Computed values

crystal & symmetry & theory & remark & formation energy [eV/atom] \\
\hline
LaGdBiO2 & P4/mmm & PBEsol & - & -2.74 \\
Ni₂Nb₂GeSi & Pmc2₁, #26 & PBEsol & - & -0.69 \\
LuSbO₃ & R3m, #160 & PBEsol & - & -2.42 \\
Ru₅Mo & Cmmm, #65 & SevenNet-0 (machine-learned potential) & - & -0.07 \\
Al₆Ga₂Mn & P6̄2c, #190 & BEEF-vdW & - & 0.00 \\
ScY2AlGaN5 & Cm & r2SCAN & - & -1.41 \\
In₂MgSe₄ & R3̄m, #166 & MACE-MPA-0+D3(BJ) (machine-learned potential) & - & -0.76 \\
GaHg₂AuSe₃S & Cm, #8 & LDA & doubtful: it includes the strain energy of another functional's geometry & -0.25 \\
La2Cu4P3 & I-4m2 & MACE-MPA-0 (machine-learned potential) & - & -0.73 \\
NiPtGeSi & Pm, #6 & BLYP & - & -0.31 \\
AlGa₂NP₂ & P3m1, #156 & HSE06 & doubtful: it includes the strain energy of another functional's geometry & -0.39 \\
SnGaPt₂ & Fdd2, #43 & PBEsol & - & -0.60 \\
AlCu₂Au & F4̄3m, #216 & r2SCAN & - & -0.22 \\
Lu₂GeBr₂ & P3̄m1, #164 & MS0 & doubtful: it includes the strain energy of another functional's geometry & -1.46 \\
HgGeTe & P3m1, #156 & r2SCAN+rVV10 & - & 0.03 \\
In₂AgLiSe₄ & I4̄, #82 & HSE06 & - & -0.78 \\